At the r2SCAN level, Sn(NH3)2Br2 [C2] shows an E_form of -0.53 eV per atom. At the PBE level, CaReCN [P6_3mc] shows an E_form of -0.20 eV per atom. At the r2SCAN level, CsNbMoO6 [Ima2] shows an E_form of -2.53 eV per atom. At the r2SCAN+rVV10 level, Sr2I3Br [P21] shows an E_form of -2.05 eV per atom. At the PBEsol level, LiLa6Sb [Fm-3m] shows an E_form of -0.26 eV per atom. At the r2SCAN+rVV10 level, Ba3HfSiSe7 [P6_3] shows an E_form of -1.78 eV per atom. According to r2SCAN, SrCu2In [R-3m] has an E_form of -0.21 eV per atom. At the r2SCAN level, Cs2Au2TeS [Pmm2] shows an E_form of -0.86 eV per atom.